optB88-vdW predicts that Na<sub>2</sub>Li<sub>2</sub>TaO<sub>4</sub> in C2/m (remark: doubtful: it includes the strain energy of another functional's geometry) has a formation energy of -2.35 eV/atom.